Simulation summary

- Ag2Au4Cd3 (C2/m, No. 12): PBEsol+D3(BJ) density of states within about 0.2 eV of the Fermi level 0.320 states/eV per atom
- C3NbTa5 (P31m, No. 157), same cell size and shape as Hf5NbC3: PBEsol density of states within about 0.2 eV of the Fermi level 0.291 states/eV per atom
- Mg5Zr3 (I4/mmm), -1.5% biaxial strain in the (001) plane: PBEsol density of states within about 0.2 eV of the Fermi level 0.952 states/eV per atom, energy relative to the unstrained cell 2.234 meV/atom, mean in-plane stress, positive in tension -1.118 GPa
- AgCu (P4/mmm, No. 123), -0.75% uniaxial strain parallel to [110]: PBEsol density of states within about 0.2 eV of the Fermi level 0.285 states/eV per atom, mean Fermi velocity 10.04 10⁵ m/s, energy relative to the unstrained cell 0.137 meV/atom, uniaxial stress, positive in tension -0.505 GPa
- DySe2Tl (R-3m, No. 166): PBEsol (remark: doubtful) density of states within about 0.2 eV of the Fermi level 1.608 states/eV per atom
- Rh8Zr (I4/mmm, No. 139): LAK density of states within about 0.2 eV of the Fermi level 1.186 states/eV per atom
- CuO (P3m1): r2SCAN density of states within about 0.2 eV of the Fermi level 1.159 states/eV per atom
- InNiY (P63/mmc, No. 194): r2SCAN density of states within about 0.2 eV of the Fermi level 0.617 states/eV per atom, energy relative to the P-62m structure 95.69 meV/atom
- FeInY (C2/m, No. 12), at 4 GPa: PBEsol density of states within about 0.2 eV of the Fermi level 0.734 states/eV per atom, spin polarisation near the Fermi level 22.67 %, largest spin moment on one atom 0.551 μB
- Sn3S2Te4 (P3m1), on the lattice of Zr3S2Te4: vdW-DF-C09 density of states within about 0.2 eV of the Fermi level 0.373 states/eV per atom
- Au3Co3Fe (Cm, No. 8), -3% uniaxial strain parallel to [100]: HSE06 density of states within about 0.2 eV of the Fermi level 0.315 states/eV per atom, spin polarisation near the Fermi level -24.32 %, largest spin moment on one atom 3.335 μB
- TaPt2S2Se4 (P3m1), on the lattice of TaSn2S2Se4: SCAN density of states within about 0.2 eV of the Fermi level 0.258 states/eV per atom